Computed values

One impact of a neutral 15 eV Ar atom on rearranged form of bare β-Si3N4(0001) (incident along the normal, on a line that passes 1.78 Å from N 0.8 Å below the top and 0.46 Å from Si 1.9 Å below the top, slab at 0 K, depths below the host's highest atom, negative above it) was studied in r2SCAN molecular dynamics (remark: one trajectory, not a mean), where its kinetic energy of the impinging particle at a simulation time of 59.9 fs equals 2.60 eV, its kinetic energy of the impinging particle at a simulation time of 76.7 fs equals 3.31 eV, its kinetic energy of the impinging particle at a simulation time of 93.6 fs equals 3.83 eV, its kinetic energy of the impinging particle at a simulation time of 107.6 fs equals 4.09 eV, its kinetic energy of the impinging particle at a simulation time of 121.6 fs equals 4.17 eV and its kinetic energy of the impinging particle at a simulation time of 135.7 fs equals 4.19 eV.
One impact of a neutral 25 eV Ar atom on α-cristobalite SiO2(101) with 4.9 single silanols per nm² (incident along the normal, on a line that passes 0.60 Å from H 0.1 Å above the top and 1.31 Å from O 0.3 Å below the top, slab at 0 K, at the moment of the greatest force on the projectile) was studied in r2SCAN molecular dynamics (remark: the total energy wasn't well conserved; one trajectory, not a mean), where its E_kin of the projectile equals 17.27 eV.